Compound  Case  Theory  Remark  Result
otherwise hydrogen-covered 4H-SiC(0001̄)  reaction SiHCl3(g) → SiHCl2* + Cl* (dissociative adsorption) at two neighbouring top atoms (bare C and bare C), A = 0.98 nm² per surface cell  r²SCAN+rVV10  its electronic state is in doubt  R(Si-C) in the transition-state geometry, new bond 2.56 Å; R(Cl-C) in the transition-state geometry, new bond 2.70 Å; R(Si-Cl) in the transition-state geometry, bond broken 2.09 Å; lower bound on ν‡ (imaginary mode, absolute value) 335 cm^-1
α-cristobalite SiO₂(101) surface with 4.9 single silanols/nm²  etch step (*O)3SiF + CF2(g) → (*O)2SiF-CF2-*O (CF2 inserting into the Si-O back bond), simulation cell of 1.63 nm²  r²SCAN+rVV10  -  Si-C distance at the transition state (a bond that the reaction forms) 1.95 Å; O-C distance at the transition state (a bond that the reaction forms) 1.75 Å; silicon–oxygen separation in the transition state for the bond that breaks 1.77 Å